First-principles data

When a free-standing (112) film of 8 cation layers cut from tetragonal (P42/nmc) ZrO2 (indexed on a 3.6 × 3.6 × 5.2 Å cell, with 3 HCl taken up on each face per 37 Å² cell) is calculated with one-shot HSE06 on r2SCAN+rVV10 orbitals and geometries (remark: not checked against measurements; the bare film is only metastable; it may have no barrier to the lower form; only metastable), the average adsorption energy E_ads per HCl molecule, referenced to the clean slab (negative if favourable) is -1.422 eV. When a T-phase (P42/nmc) HfO2 (001) film with 6 layers of metal ions and vacuum on both sides (hkl in the 3.6 × 3.6 × 5.2 Å cell setting, 1 NH3/25 Å² adsorbed on each face) is calculated with PBEsol on r2SCAN+rVV10 geometries (remark: not checked against measurements; the film left that phase as it relaxed, and what it became depends on the search; the bare film is only metastable), the average adsorption energy E_ads per NH3 molecule, referenced to the clean slab (negative if favourable) is -1.689 eV. We ran LDA on r2SCAN+rVV10 geometries on a freestanding Hf0.5Zr0.5O2 membrane with (011) faces and 8 cation layers, derived from the polar oIII polymorph (Pca2_1) (polarization along the c axis, alternating Hf/Zr layers, per 37 Å² surface cell: 2 adsorbed H2O per side, 1 H⁺ moved from the positive to the negative side) (remark: not checked against measurements; the bare film is only metastable) and found that its ΔE_ads per cell for H2O on the clean film (negative for exothermic adsorption) is -8.015 eV. When a free-standing (001) film of 6 cation layers cut from θ (C2/m) Al2O3 (indexed on a 11.8 × 2.9 × 5.6 Å cell, 2×1 cell, with 1 H2O taken up on each face per 34 Å² cell) is calculated with LDA on r2SCAN+rVV10 geometries (remark: the same calculation in r2SCAN+rVV10 missed its lab check), the average adsorption energy E_ads per H2O molecule, referenced to the clean slab (negative if favourable) is -3.198 eV.